Simulation summary

## Zr$_4$S$_2$Se$_5$Te (P3m1)
DFT (LDA) results
remark: doubtful: it includes the strain energy of another functional's geometry
formation energy: -1.43 eV/atom

## Sc2InSbO6 (R3)
WC results
formation energy: -2.60 eV/atom

## MnAu$_5$Ag$_2$ (I4/mmm)
r²SCAN+rVV10 results
formation energy: -0.15 eV/atom

## MgZrFeGe2 (C2/m)
DFT-r2SCAN results
formation energy: -0.29 eV/atom

## ordered Cd$_{0.75}$Hg$_{0.25}$Te (Pmm2)
DFT (LDA) results
remark: doubtful: it includes the strain energy of another functional's geometry
formation energy: -0.16 eV/atom

## Ru3Ag2Co7 (P3m1)
rMS-RPBEl results
remark: doubtful: it includes the strain energy of another functional's geometry
formation energy: 0.23 eV/atom

## RbIrS$_2$ (P6$_3$/mmc)
DFT-PBEsol results
formation energy: -0.75 eV/atom

## CsZnBi (P4/nmm)
DFT (LDA) results
formation energy: -0.29 eV/atom

## Mn$_2$Pd$_4$InSb (R$\bar{3}$m)
DFT-HSE06 results
remark: doubtful: it includes the strain energy of another functional's geometry
formation energy: -0.72 eV/atom

## Ca$_2$ZrTiO$_6$ (P4/mmm)
DFT-r2SCAN results
formation energy: -3.41 eV/atom

## Cu$_3$PTe$_4$ (P$\bar{4}$3m)
MACE-MPA-0 (machine-learned potential) results
formation energy: -0.02 eV/atom

## Cu$_3$VS$_3$Te (R3m)
DFT-r2SCAN results
formation energy: -0.63 eV/atom

## Fe$_3$RuNi$_8$ (C2/m)
DFT-PBEsol results
formation energy: -0.01 eV/atom

## DyNb$_2$Al$_4$ (I4/mmm)
DFT-PBEsol results
formation energy: -0.40 eV/atom

## Cu$_2$AgInTiSe$_4$ (P$\bar{4}$2m)
PET-OMat-S (machine-learned potential) results
formation energy: -0.48 eV/atom

## FrAuCu$_2$S$_2$ (C2/m)
DFT-HSE06 results
remark: doubtful: it includes the strain energy of another functional's geometry
formation energy: -0.61 eV/atom

## MgPd$_5$Al$_2$ (I4/mmm)
DFT-HSE06 results
formation energy: -0.96 eV/atom

## MgZnSnAl$_2$ (I4mm)
r²SCAN+SOC results
formation energy: 0.06 eV/atom

## MoReS$_2$Te$_2$ (Cm)
r²SCAN+D3(BJ) results
formation energy: -0.45 eV/atom

## CGe$_8$Si$_3$ (P3m1)
DFT-PBEsol results
formation energy: 0.25 eV/atom

## NaAu$_3$GeTe$_4$ (P$\bar{4}$3m)
DFT-HSE06 results
remark: doubtful: it includes the strain energy of another functional's geometry
formation energy: -0.04 eV/atom

## Mn$_8$V$_3$CrIr$_4$ (Pm$\bar{3}$m)
DFT-PBEsol results
remark: doubtful
formation energy: -0.14 eV/atom

## Pb$_3$Zn$_4$S$_7$ (Cm)
WC results
remark: doubtful: it includes the strain energy of another functional's geometry
formation energy: -0.56 eV/atom

## ordered TiSi$_{0.5}$Ge$_{0.5}$ (Pmc2$_1$)
vdW-DF3-opt2 results
remark: doubtful: it includes the strain energy of another functional's geometry
formation energy: -0.69 eV/atom